We ran PBEsol on HSE06 geometries on W on Al's site in wurtzite AlN (P63mc) (charge +1, spin 1, about C3v symmetry, nucleus: N with 4 Al at 1.91 to 1.99 Å and 1 W at 2.72 Å, 2.72 Å from the atom with the most spin) and found that its ¹⁴N Fermi contact hyperfine constant is -0.17 MHz, its ¹⁴N anisotropic hyperfine constant b (A∥ = a + 2b) is -0.09 MHz, its ¹⁴N quadrupole coupling constant e²qQ/h is 0.99 MHz and its Voronoi spin population of the atom is 0.014 electrons.

We ran DD-PBE0 on HSE06 geometries on the (V_N–O_N) defect complex in BN (boron nitride) (F-43m) (charge +1, spin 1/2, about Cs symmetry, nucleus: N with 4 B at 1.54 to 1.56 Å, 2.54 Å from the atom with the most spin, mean of 2 alike) (remark: this charge is never the stable one) and found that its ¹⁴N Fermi contact hyperfine constant is 12.6 MHz, its ¹⁴N anisotropic hyperfine constant b (A∥ = a + 2b) is 1.98 MHz and its Voronoi spin population of the atom is 0.033 electrons.